Calculated properties

Formula	Case	Theory	Remark	Result	measured
ScNi–indium phosphide (001) interface	-	r²SCAN with HSE06 band edges	this method failed its lab check	Schottky barrier Φ_n 0.06 eV; Schottky barrier Φ_p 1.28 eV	-
SiGe3 with an amorphous ZrO1.71N0.19 overlayer	-	r²SCAN with hybrid band edges	a learned potential made the glass; this method failed its lab check	electron injection barrier 1.486 eV; hole injection barrier 2.434 eV	-
palladium(111) coating on olivine-structured beryllium aluminate (100)	-	r²SCAN+rVV10 with HSE06 band edges	-	Schottky barrier Φ_n 5.83 eV	-
P42/mnm IrO2(100) on P-43m Cu3VS4(110)	-	r²SCAN+rVV10 with HSE06 band edges	this method failed a lab check: a barrier's change between two metals on one substrate	Schottky barrier Φ_n 1.21 eV; Schottky barrier Φ_p 0.80 eV	-
trinickel aluminide–aluminum nitride (000-1) interface	-	r²SCAN with HSE06 band edges	this method failed its lab check	Schottky barrier Φ_n 3.18 eV; Schottky barrier Φ_p 2.43 eV	-
silver(100) [Fm-3m] on top of barium zinc oxysulfide (010) [Cmcm]	-	r²SCAN+rVV10 with HSE06 band edges	this method failed a lab check: a barrier's change between two metals on one substrate	Schottky barrier Φ_n 0.72 eV; Schottky barrier Φ_p 2.66 eV	-
platinum(111) coating on zirconia(001) (tetragonal zirconia type)	-	r²SCAN+rVV10 with HSE06 band edges	-	Schottky barrier Φ_n 2.01 eV	-
Ge_Si at the Sc3Si5(11-20)/Si(001) interface	incorporated dose: 1.12x10^14 at/cm2	DFT (r2SCAN)	an idealized interface; this method failed its lab check	electron Schottky barrier height 0.07 eV; hole barrier height 0.70 eV	-
barium–3C-SiC(001) interface	-	r²SCAN with HSE06 band edges	this method failed its lab check	Schottky barrier Φ_n 0.98 eV; Schottky barrier Φ_p 1.24 eV	-
Ta3B4–N-terminated diamond(001) interface	-	r²SCAN with HSE06 band edges	this method failed its lab check	Schottky barrier Φ_n 3.55 eV; Schottky barrier Φ_p 1.75 eV	-
titanium silicon carbide (10-12) [P63/mmc] on top of Ba2ZrO4(001) [I4/mmm]	-	r²SCAN+rVV10 with HSE06 band edges	this method failed a lab check: a barrier's change between two metals on one substrate	Schottky barrier Φ_n 1.08 eV; Schottky barrier Φ_p 3.53 eV	-
ruthenium aluminide (110) [Pm-3m] on top of silver indium telluride (110) [I-42d]	-	r²SCAN+rVV10 with HSE06 band edges	this method failed a lab check: a barrier's change between two metals on one substrate	Schottky barrier Φ_n 0.31 eV; Schottky barrier Φ_p 0.48 eV	-
trimolybdenum silicide (100) [Pm-3n] on top of barium hexafluorotitanate (01-12) [R-3m]	-	r²SCAN+rVV10 with HSE06 band edges	this method failed a lab check: a barrier's change between two metals on one substrate	Schottky barrier Φ_n 0.64 eV; Schottky barrier Φ_p 6.00 eV	-
P-6m2 TaN(11-20) on Cm ScAl3N4(010) [wurtzite (11-20)]	-	r²SCAN+rVV10 with HSE06 band edges	this method failed a lab check: a barrier's change between two metals on one substrate	Schottky barrier Φ_n 2.35 eV; Schottky barrier Φ_p 2.69 eV	-
cobalt monosilicide (110) [P213] on top of indium tantalate (110) [P2/c]	-	r²SCAN+rVV10 with HSE06 band edges	this method failed a lab check: a barrier's change between two metals on one substrate	Schottky barrier Φ_n 1.26 eV; Schottky barrier Φ_p 4.09 eV	-
nickel(001) coating on carbon(110) (diamond type)	-	r²SCAN+rVV10 with HSE06 band edges	-	Schottky barrier Φ_n 4.09 eV	Ni on C (diamond): Schottky barrier for electrons = 4.3 eV (film, (111) face, approximate; P-doped homoepitaxial, oxygen-terminated surface, Fermi level pinned, C-V)
strontium(001) coating on zirconia(001) (baddeleyite type)	-	r²SCAN+rVV10 with HSE06 band edges	-	Schottky barrier Φ_n 0.62 eV	-
iron platinum (100) [P4/mmm] on top of copper aluminum oxide (10-10) [P63/mmc]	-	r²SCAN+rVV10 with HSE06 band edges	this method failed a lab check: a barrier's change between two metals on one substrate	Schottky barrier Φ_n 1.72 eV; Schottky barrier Φ_p 1.78 eV	-
dinickel silicide–O-terminated diamond(110) interface	-	r²SCAN with HSE06 band edges	this method failed its lab check	Schottky barrier Φ_n 3.79 eV; Schottky barrier Φ_p 1.50 eV	-
CuAl–gallium nitride (10-10) interface	-	r²SCAN with HSE06 band edges	this method failed its lab check	Schottky barrier Φ_n 0.80 eV; Schottky barrier Φ_p 2.35 eV	-
V2AlC on CdZnTe2(001)	-	r²SCAN with HSE06 band edges	this method failed its lab check	Schottky barrier Φ_n 0.90 eV; Schottky barrier Φ_p 0.58 eV	-
PrMg2(111) [Fd-3m] on top of cuprous oxide (111) [Pn-3m]	-	r²SCAN+rVV10 with HSE06 band edges	this method failed a lab check: a barrier's change between two metals on one substrate; 4f levels left out	Schottky barrier Φ_n 0.33 eV; Schottky barrier Φ_p 1.62 eV	-
lanthanum tristannide–AlGaSb2(001) interface	-	r²SCAN with HSE06 band edges	this method failed its lab check	Schottky barrier Φ_n 0.25 eV; Schottky barrier Φ_p 0.60 eV	-
La(111) on Nb2O5(100) (B-type pentoxide structure)	-	r²SCAN+rVV10 with HSE06 band edges	-	Schottky barrier Φ_n 0.26 eV	-
ScIn3 on diamond(001)	-	r²SCAN with HSE06 band edges	this method failed its lab check	Schottky barrier Φ_n 4.07 eV; Schottky barrier Φ_p 1.22 eV	-
gallium(010) coating on carbon(111) (diamond type)	-	r²SCAN+rVV10 with HSE06 band edges	-	Schottky barrier Φ_n 3.77 eV	-
amorphous Zn0.8Si0.2O0.73N0.31 on GaN	-	r²SCAN with hybrid band edges	a learned potential made the glass; this method failed a lab check: barrier for electrons	electron injection barrier 0.16 eV	-
NbN on β-Ga2O3(100)	-	r²SCAN with HSE06 band edges	this method failed its lab check	Schottky barrier Φ_n -0.08 eV; Schottky barrier Φ_p 4.27 eV	-
Lu on InAs(110)	-	r²SCAN with HSE06 band edges	this method failed a lab check: a barrier's change between two contacts on one III–V crystal; this method failed a lab check: a barrier's change between two nitrides or other such compounds on Si or Ge	Schottky barrier Φ_n -0.39 eV; Schottky barrier Φ_p 0.64 eV	-
zirconium monohydride–SiGe(110) interface	-	r²SCAN with HSE06 band edges	this method failed its lab check	Schottky barrier Φ_n 0.58 eV; Schottky barrier Φ_p 0.45 eV	-
molybdenum disulfide monolayer with an amorphous Si0.6Mg0.4O1.16N0.29 overlayer	-	r²SCAN with hybrid band edges	a learned potential made the glass; this method failed its lab check	electron injection barrier 2.401 eV; hole injection barrier 1.954 eV	-
I4/mcm TiSb2(112) on Pnma GeSe(100)	-	r²SCAN+rVV10 with HSE06 band edges	this method failed a lab check: a barrier's change between two metals on one substrate	Schottky barrier Φ_n 0.45 eV; Schottky barrier Φ_p 0.88 eV	-